compound; space group; system; method; remark; result
HfB2 (hafnium diboride); No. 191; Mn impurity, chemical potentials bounded by the elemental phases or spontaneous vacancy formation, competing compounds not considered; r2SCAN; "not checked against measurements; may not be converged with the cell's size; this route is in doubt"; "Q_int (equilibrium, Hf-rich, from the most stable site) 7.69 eV; Q_int (equilibrium, B-rich, from the most stable site) 10.90 eV"
RuSi (ruthenium monosilicide); No. 221; In impurity, chemical potentials bounded by the elemental phases or spontaneous vacancy formation, competing compounds not considered; RPBE on r²SCAN geometries; not checked against measurements; "Q_int (equilibrium, Ru-rich, from the most stable site) 9.04 eV; Q_int (equilibrium, Si-rich, from the most stable site) 8.57 eV"
W2C (ditungsten carbide); No. 162; Sb impurity, chemical potentials bounded by the elemental phases or spontaneous vacancy formation, competing compounds not considered; RPBE on r²SCAN geometries; "not checked against measurements; a lower, disordered structure isn't counted; this route is in doubt"; "Q_int (equilibrium, W-rich, from the most stable site) 4.85 eV; Q_int (equilibrium, C-rich, from the most stable site) 4.91 eV"
IrSi (iridium monosilicide); No. 62; W impurity, chemical potentials bounded by the elemental phases or spontaneous vacancy formation, competing compounds not considered; r2SCAN; not checked against measurements; "Q_int (equilibrium, Ir-rich, from the most stable site) 4.04 eV; Q_int (equilibrium, Si-rich, from the most stable site) 4.70 eV"
NbC (niobium carbide); No. 225; Mg impurity, chemical potentials bounded by the elemental phases or spontaneous vacancy formation, competing compounds not considered; r2SCAN; "not checked against measurements; this route is in doubt"; "Q_int (equilibrium, Nb-rich, from the most stable site) 9.66 eV; Q_int (equilibrium, C-rich, from the most stable site) 9.72 eV"
NbN (niobium nitride); No. 187; Ni impurity, chemical potentials bounded by the elemental phases or spontaneous vacancy formation, competing compounds not considered; r2SCAN; not checked against measurements; "Q_int (equilibrium, Nb-rich, from the most stable site) 6.24 eV; Q_int (equilibrium, N-rich, from the most stable site) 8.89 eV"
TaN (tantalum nitride); No. 187; Sn impurity, chemical potentials bounded by the elemental phases or spontaneous vacancy formation, competing compounds not considered; r2SCAN; "not checked against measurements; this route is in doubt"; "Q_int (equilibrium, Ta-rich, from the most stable site) 14.16 eV; Q_int (equilibrium, N-rich, from the most stable site) 16.82 eV"
TiSi (titanium monosilicide); No. 62; Os impurity, chemical potentials bounded by the elemental phases or spontaneous vacancy formation, competing compounds not considered; optB86b-vdW on r²SCAN geometries; not checked against measurements; "Q_int (equilibrium, Ti-rich, from the most stable site) 5.29 eV; Q_int (equilibrium, Si-rich, from the most stable site) 4.92 eV"
WN; Pm-3m; dissolved Os, rich limits set by the pure elements or spontaneous vacancies, ignoring other compounds; r2SCAN; "not checked against measurements; a lower, disordered structure isn't counted; a lower resting form isn't counted; this route is in doubt"; "Q_int (equilibrium, W-rich, from the most stable site) 5.75 eV; Q_int (equilibrium, N-rich, from the most stable site) 6.71 eV"
Nb4N3; No. 139; Ti impurity, chemical potentials bounded by the elemental phases or spontaneous vacancy formation, competing compounds not considered; RPBE on r²SCAN geometries; not checked against measurements; "Q_int (equilibrium, Nb-rich, from the most stable site) 8.47 eV; Q_int (equilibrium, N-rich, from the most stable site) 9.84 eV"
Pd2Si (palladium silicide); No. 189; Cd impurity, chemical potentials bounded by the elemental phases or spontaneous vacancy formation, competing compounds not considered; optB86b-vdW on r²SCAN geometries; "not checked against measurements; this route is in doubt"; "Q_int (equilibrium, Pd-rich, from the most stable site) 5.49 eV; Q_int (equilibrium, Si-rich, from the most stable site) 4.55 eV"
TiSi2; Fddd; dissolved Cr, rich limits set by the pure elements or spontaneous vacancies, ignoring other compounds; RPBE on r²SCAN geometries; "not checked against measurements; this route is in doubt"; "Q_int (equilibrium, Ti-rich, from the most stable site) 2.24 eV; Q_int (equilibrium, Si-rich, from the most stable site) 3.79 eV"